Calculated properties

rev-vdW-DF2 gives cyclo[C(CH₃)N(CH₃)SiHN(CH₃)] on the mixed Ni/Si-terminated (010) surface of NiSi (b < a < c setting) (remark: this method missed its lab check) a formation energy (against CH4(g), NH3(g), SiH4(g) and H2(g)) of 1.98 eV.

harmonic transition-state theory on optB88-vdW//rev-vdW-DF2 predicts that the conversion of surface-bound CH₃CH₂I to surface-bound CH₃CHI and one H adatom on Mo(110) with acac preadsorbed at an areal density of 2.3 nm⁻² (1.75 nm² cell, acac: acetylacetonate) (remark: the same calculation in rev-vdW-DF2 missed its lab check on clean surfaces' barriers; the layer has a lower arrangement that the search missed) has a log10 of the forward rate constant in s⁻¹ (200 °C) of 1.9, a log10 of the forward rate constant in s⁻¹ (300 °C) of 3.6 and a log10 of the forward rate constant in s⁻¹ (400 °C) of 4.9.